Within PET-OMAD-S+D3(BJ) (machine-learned potential), the (112̄0) trigonal MgZn₂S₂Se surface (#156) (3.9 Å film) is found to have a surface energy σ of 0.62 J/m^2.
the (112̄0) rhombohedral Al₂NP surface (#160) (5.2 Å film) was studied in PBE+D3 (remark: doubtful: it includes the strain energy of another functional's geometry), where its surface energy σ equals 0.97 J/m^2.
the (010) β-TaNO surface (#14) (10.1 Å film) was studied in GGA-PBEsol, where its surface energy σ equals 3.33 J/m^2.
Within MACE-MPA-0 (machine-learned potential), the (101) tetragonal Sr-122 surface (#139) (3.8 Å film) is found to have a surface energy σ of 1.09 J/m^2.
the (100) C38-type manganese aluminum germanide surface (3.9 Å film) was studied in MACE-MPA-0 (machine-learned potential), where its surface energy σ equals 1.31 J/m^2.
Within GGA-PBEsol, the (11-20) surface of CaV2As2 (P-3m1) (5.9 Å film) (remark: doubtful: it includes the strain energy of another functional's geometry) is found to have a surface energy σ of 1.15 J/m^2.
the (001) tetragonal NaLuO₂ surface (#141) (10.1 Å film) was studied in GGA-PBE, where its surface energy σ equals 0.82 J/m^2.
the (0001) hexagonal Ni₃Sn surface (8.4 Å film) was studied in SevenNet-0 (machine-learned potential), where its surface energy σ equals 1.21 J/m^2.
Within GGA-PBE, the (101̄0) ω-titanium surface (14.5 Å film) is found to have a surface energy σ of 2.40 J/m^2. In experiments on Ti (phase not stated), the mean surface energy is 1.7 J/m² (high temperature, printed temperature unit doubtful).
Within GGA-PBE, the (101̄1) rhombohedral PtTe surface (#166) (10.1 Å film) (remark: doubtful: it includes the strain energy of another functional's geometry) is found to have a surface energy σ of 0.67 J/m^2.
The (11-20) surface of CdHgS2 (P3m1) (4.1 Å film) was studied in rev-vdW-DF2, where its surface energy σ equals 0.34 J/m^2.
the (112̄0) rhombohedral Ga₄AlP₄As surface (#160) (3.9 Å film) was studied in SevenNet-l3i5 (machine-learned potential), where its surface energy σ equals 0.58 J/m^2.
Within r²SCAN+D3(BJ)-ATM, the (010) monoclinic W₂MoN₃ surface (#8) (4.3 Å film) (remark: doubtful: it includes the strain energy of another functional's geometry) is found to have a surface energy σ of 2.42 J/m^2.
Within MACE-MPA-0 (machine-learned potential), the (101) surface of Mg2Ni (I4/mcm) (7.9 Å film) is found to have a surface energy σ of 0.99 J/m^2.
Within GGA-PBE, the (101̄0) hexagonal InSn surface (#194) (4.0 Å film) is found to have a surface energy σ of 0.38 J/m^2.
The (001) surface of Al4GeO8 (C2/m) (22.7 Å film) was studied in rigid-ion Morse (force field), where its surface energy σ equals 2.42 J/m^2.
the (010) orthorhombic PdNiGaAs surface (#31) (11.3 Å film) was studied in PET-MAD-S 1.6 (machine-learned potential), where its surface energy σ equals 1.30 J/m^2.
Within GGA-PBEsol, the (112̄0) rhombohedral Sc₃InN₄ surface (#166) (4.8 Å film) is found to have a surface energy σ of 2.78 J/m^2.
The (001) surface of Al2Cu (C2/m) (9.0 Å film) was studied in EAM (force field), where its surface energy σ equals 1.11 J/m^2.
Within RPBE, the (100) surface of ZrTiSi2 (Pmn21) (5.6 Å film) (remark: doubtful: it includes the strain energy of another functional's geometry) is found to have a surface energy σ of 1.64 J/m^2.
Within r²SCAN, the (0001) surface of LiAg3 (P63/mmc) (11.7 Å film) is found to have a surface energy σ of 0.85 J/m^2.
the (001) magnesium oxide surface (10.5 Å film) was studied in r²SCAN, where its surface energy σ equals 1.10 J/m^2. Measurements on it find a surface energy of 1.15 J/m² ((001) face, extrapolated to 0 K).
Within GGA-PBE, the (111) L12 Pd₃Fe surface (6.6 Å film) (remark: doubtful: it includes the strain energy of another functional's geometry) is found to have a surface energy σ of 1.57 J/m^2.
Within r²SCAN, the (100) tetragonal In₄AlAs₅ surface (#119) (4.3 Å film) (remark: doubtful: it includes the strain energy of another functional's geometry) is found to have a surface energy σ of 0.51 J/m^2.